r²SCAN+rVV10 run on SiO2 on Si0.75Ge0.25(110) pseudomorphic to Si, Si dangling bond (backed by three Si, a centre of the Pb family) near the interface, 0.7 Å into the Si0.75Ge0.25 from interface 2, total charge 0, reaction: Si-H + HF → Si-F + H2 (remark: one path at one site in one model; an end point may not be fully relaxed; the products have a lower arrangement; not checked against measurements) finished: energy of the final state relative to the neutral passivated site alone and HF in the gas = 0.42 eV
DFT (r2SCAN) run on Ti-doped Zn2SnO4 (P4122), 6.25% Ti_Zn, 1.5×10²¹ cm⁻³, ordered neutral dopants, site CN = 6 (O neighbors), undoped-host lattice (r2SCAN), site sym. 2, w/o SOC (remark: the same calculation in HSE06 missed its lab check) finished: optical effective mass of the electrons = 0.501 m_e, unscreened plasma energy = 2.06 eV
r²SCAN+rVV10 run on HfO2(001) (monoclinic, hydroxylated, bridging OH at 7.6 nm⁻²), surface Hf atom (bonded to 6 O, and to N of the adsorbate; 1.1 Å below the adsorbate-free surface's top heavy atom) beside intact adsorbed NH3, at a coverage of 0.95/nm² finished: shortest bond length Hf-O = 2.00 Å, longest bond length Hf-O = 2.25 Å, bond length Hf-N (to the adsorbate) = 2.37 Å
harmonic transition-state theory on RPBE//rev-vdW-DF2 run on reaction Rh(MeCp)(chd)* → Rh(chd)* + (MeCp)* on Rh(211) precovered with 11.2 H per nm², 1.78 nm² cell, chd: 1,3-cyclohexadiene (remark: an adsorbate's ring lies on the surface, and has nearly left its metal; may be too fast, as any rise to the separated fragments isn't counted; the reactant is unbound in this method, so this means little) finished: log10 of the forward rate constant in s⁻¹ (200 °C) = 13.0, log10 of the forward rate constant in s⁻¹ (300 °C) = 13.1, log10 of the forward rate constant in s⁻¹ (400 °C) = 13.1
DFT (r2SCAN) run on amorphous Ga-Zn mixed oxide with a molar Ga-to-Zn ratio of 1:5, O atom (bonded to 4 Zn; 2.83 Å from the defect) at an O vacancy (charge +2; the missing O was bonded to 4 Zn; nearest metals Zn at 2.3 Å, Zn at 2.4 Å, Zn at 2.6 Å, Zn at 3.3 Å and Zn at 3.4 Å) (remark: such values missed their lab check; a learned potential made the glass; the sign means little, as η is near 1) finished: quadrupole coupling C_Q of ¹⁷O = 2.28 MHz, field-gradient asymmetry η = 0.95
r²SCAN ΔSCF on r²SCAN+rVV10 geometries run on hydroxylated anatase TiO2(001), with 4.7 terminal OH per nm², C atom (bonded to H, C and N; 1.2 Å above the adsorbate-free surface's top heavy atom) of intact adsorbed imidazole, coverage 0.78 per nm² (remark: not checked against measurements; the real surface's full reconstruction is left out) finished: core-level C 1s binding-energy shift (relative to C bonded to H, C and N in gaseous imidazole, 1.37 and 1.37 Å from its heavy neighbours) = 0.30 eV, initial-state part of the C 1s shift (relative to C bonded to H, C and N in gaseous imidazole, 1.37 and 1.37 Å from its heavy neighbours) = 1.62 eV, final-state (screening) part of the C 1s shift (relative to C bonded to H, C and N in gaseous imidazole, 1.37 and 1.37 Å from its heavy neighbours) = -1.32 eV
hybrid DFT (HSE06) run on monoclinic ZrO2 (P21/c), Ge on Zr's site next to interstitial O, charge +1, spin 1/2, about C1 symmetry, nucleus: O with 3 Zr at 2.05 to 2.15 Å, 2.98 Å from the atom with the most spin finished: isotropic ¹⁷O hyperfine coupling a = -6.83 MHz, axial ¹⁷O hyperfine coupling b (A∥ = a + 2b) = -5.74 MHz, quadrupole coupling eQVzz/h of ¹⁷O = 2.06 MHz, field-gradient asymmetry η = 0.21, net spin on the atom (in its Voronoi cell) = 0.031 electrons, net s spin on the atom (in its PAW sphere) = 0.001 electrons
harmonic transition-state theory on r²SCAN+rVV10//rev-vdW-DF2 run on the reaction chd* → cyclo[CH2CHCHCHCHCH]* + H* on Si/Ti-terminated Ti5Si3(0001), chd: 1,3-cyclohexadiene (remark: the same calculation in rev-vdW-DF2 missed its lab check on barriers; run without spin, with rev-vdW-DF2's change with spin added; the program warned about an electronic state) finished: log10 of the forward rate constant in s⁻¹ (200 °C) = 6.9, log10 of the forward rate constant in s⁻¹ (300 °C) = 8.1, log10 of the forward rate constant in s⁻¹ (400 °C) = 9.0, log10 of the backward rate constant in s⁻¹ (300 °C, per site at unit coverages) = -2.5, log10 of the reaction probability per collision from the gas (300 °C) = 0.0
LAK + defect scattering theory run on Al6Re (Cmcm), interstitial O next to a vacancy of Al, vacancy on the 8g Al site, in a hole beside the vacant site (remark: not checked against measurements; only the initial slope, as a whole at.% may add far less) finished: residual resistivity in the dilute limit (averaged over directions) = 69.4 μΩ cm per at.%
r²SCAN with HSE06 band edges run on ordered Ga0.875Al0.125As (No. 216), Au in an interstitial position, chemically ordered alloy, elemental reservoirs (Δμi = 0 for all species) (remark: a lower state may be missing; not checked against measurements) finished: formation energy with Fermi level in mid gap = 2.48 eV, most stable charge with Fermi level in mid gap = 1 e
r²SCAN ΔSCF on r²SCAN+rVV10 geometries run on hydroxylated α-Al2O3(0001) (15.3 bridging OH/nm²), C atom (in a molecule with no bond to the surface; bonded to 2 H, N and C; one of 2 alike) of intact adsorbed trimethyl(pyrrolidino)silane, at a coverage of 0.73/nm² (remark: not checked against measurements) finished: core-level C 1s binding-energy shift (relative to C bonded to 2 H, N and C in gaseous SiMe3(NC4H8)) = -0.88 eV, initial-state part of the C 1s shift (relative to C bonded to 2 H, N and C in gaseous SiMe3(NC4H8)) = -0.02 eV, final-state (screening) part of the C 1s shift (relative to C bonded to 2 H, N and C in gaseous SiMe3(NC4H8)) = -0.86 eV
DFT (r2SCAN) run on ordered Hf0.5Zr0.5O2 (No. 7), H–Sr complex (H_i–Sr_Hf), atomically ordered alloy, global-minimum geometry for each charge state q (remark: not checked against measurements) finished: lowest principal value of the elastic dipole (positive if it expands the crystal) (charge -1, Fermi level at the valence band top) = 16.0 eV, middle principal value of the elastic dipole (positive if it expands the crystal) (charge -1, Fermi level at the valence band top) = 21.8 eV, highest principal value of the elastic dipole (positive if it expands the crystal) (charge -1, Fermi level at the valence band top) = 22.8 eV
r²SCAN on HSE06 geometries run on HfSiO4 (hafnium silicate) (No. 141), F–F complex (F_O–F_O), charge +1, spin 1/2, about C2 symmetry, nucleus: O with 1 Si at 1.63 Å and 2 Hf at 2.12 to 2.26 Å, 3.49 Å from the atom with the most spin, mean of 2 alike (remark: this charge is never the stable one) finished: quadrupole coupling eQVzz/h of ¹⁷O = -2.68 MHz, net spin on the atom (in its Voronoi cell) = 0.003 electrons
G0W0@ωB97X-D3(BJ)//ωB97X-D3(BJ) run on gaseous MoOBr4, name: tetrabromooxomolybdenum (remark: not checked against measurements) finished: binding energy of occupied level 7 (counted from the highest, with levels of like energy grouped) = 13.6 eV, binding energy of occupied level 8 (counted from the highest, with levels of like energy grouped) = 13.8 eV, binding energy of occupied level 9 (counted from the highest, with levels of like energy grouped) = 15.4 eV, binding energy of occupied level 10 (counted from the highest, with levels of like energy grouped) = 15.5 eV, binding energy of occupied level 11 (counted from the highest, with levels of like energy grouped) = 24.1 eV, binding energy of occupied level 12 (counted from the highest, with levels of like energy grouped) = 24.6 eV
PBEsol on HSE06 geometries run on zinc-blende GaAs (F-43m), Sn on Ga's site next to a vacancy of Ga, charge 0, spin 1, about Cs symmetry, nucleus: As with 3 Ga at 2.44 to 2.46 Å, 3.71 Å from the atom with the most spin, mean of 2 alike (remark: probably depends on the cell's size; rough, as it's sensitive to the k-mesh) finished: quadrupole coupling eQVzz/h of ⁷⁵As = 17.4 MHz
rev-vdW-DF2 run on otherwise clean Si(001)-2×1 whose top layer is Ge, band of the scissor of SiH2 bonded to two Ge (one mode per cell) at the reacting site before the step SiH2* → SiH* + H* (bridging neighbouring atoms of two dimers in one row (Ge and Ge)), 2.4 nm² surface cell finished: harmonic wavenumber = 875 cm-1
r²SCAN+rVV10 run on α-cristobalite SiO2(101) surface with 4.9 single silanol groups per nm², band of the Si-O stretch of OH bonded to Si (mixed with the motion of the slab's own bonds; the lower in wavenumber of 2 such; 2 modes per cell) at the reacting site after the step O-H* + SiMe3(NC4H8) → O-SiMe2(NC4H8)* + CH4, 1.6 nm² surface cell (remark: not checked against measurements; the product may have lower forms) finished: infrared intensity (per cell, field normal to the surface) = 140 km/mol
r²SCAN ΔSCF on r²SCAN+rVV10 geometries run on Ir(111), with a quarter layer of O in fcc hollows (2×2), Cl atom (in Cl3OW; bonded to W, and to Ir of the surface; one of 3 alike) of reacted WOCl4 (split into Cl3OW (on Ir and O) and Cl (on Ir)), coverage 0.98 per nm² (remark: its lab check passed, but had no case like this; other products may be lower) finished: core-level Cl 2p3/2 binding energy (from the Fermi level, calibrated to one measured line) = 198.69 eV
r²SCAN ΔSCF on r²SCAN+rVV10 geometries run on hydroxylated wurtzite ZnO(0001), with 5.6 bridging OH per nm², surface O atom (bonded to H and 2 Zn; donating an H bond to O; 0.2 Å above the adsorbate-free surface's top heavy atom) beside the adsorbed product of the step OH* + HCOOH → O2CH* + H2O, coverage 0.92 per nm² (remark: the slab has an unscreened polarization field; the slab's own field lowers the top's lines by roughly 0.2 eV against the substrate's; the product may have lower forms) finished: core-level O 1s binding energy (from the vacuum level of the adsorbate-free surface, calibrated to one measured line) = 533.91 eV, core-level O 1s binding-energy shift (relative to the substrate's own line) = 0.64 eV, initial-state part of the O 1s shift (relative to the substrate's own line) = -0.38 eV
ωB97M-V//PBE0-D3(BJ) run on gas-phase reaction WCl5(AsH3) → WCl5 + AsH3 (remark: this method missed its lab check; spin-orbit coupling is treated only roughly) finished: Gibbs energy of reaction at 298 K and 1 bar = 3 kJ/mol, Gibbs energy of reaction at 500 K and 1 bar = -27 kJ/mol
HSE06 ΔSCF on r²SCAN+rVV10 geometries run on clean β-Si3N4(0001) surface, N atom (in C8H21N2Si; bonded to 2 C and Si) of reacted SiH2(NEt2)2 (split into C8H21N2Si (on N and Si) and H (on Si)), at a coverage of 0.67/nm² (remark: its lab check passed, but had no case like this; the surface is metastable, as it has a lower form; other products may be lower) finished: core-level N 1s binding energy (from the vacuum level of the adsorbate-free surface, calibrated to one measured line) = 404.60 eV, core-level N 1s binding-energy shift (relative to the substrate's own line) = 1.95 eV
TASK run on a Ga dangling bond (backed by three N) with Si in place of the Ga near the interface of SiO2 on the polar faces of Al0.25Ga0.75N, 0.5 Å into the Al0.25Ga0.75N from interface 1, the metal face, (0001), of Al0.25Ga0.75N against SiO2 (remark: one site in one model; a metastable level in HSE06; the carrier is trapped on other atoms nearby; the same calculation in HSE06 missed its lab check) finished: transition level above valence band of Al0.25Ga0.75N (0/-1) = 3.25 eV
harmonic transition-state theory on rev-vdW-DF2 run on surface reaction AlH2(CH3)_ads → AlH2_ads + CH3_ads at the Al/Ru-terminated (110) surface of RuAl (remark: this method missed its lab check on barriers; a bond is so stretched that an adsorbate may be little more than its pieces; the barrier may be far too high, as the path may not begin at the reactant's lowest pose; no saddle, as the path falls straight to the products) finished: log10 of the forward rate constant in s⁻¹ (200 °C) = -1.3, log10 of the forward rate constant in s⁻¹ (300 °C) = 0.9, log10 of the forward rate constant in s⁻¹ (400 °C) = 2.5
DFT (PBEsol) run on aluminum at the (0001)/(0001) ruthenium–titanium coincidence interface, 1 solute per 1.01 nm², 16:13 surface unit cell match, twist angle 13.9°, Ti strain 2.2% and 2.2% (remark: the same calculation in r2SCAN missed its lab check; an idealized interface, with no sites tried inside the Ti; the conductor would break within itself first) finished: Rice-Wang change in the work of separation per solute atom (negative if embrittling) (solute on the Ru fracture surface) = -0.81 eV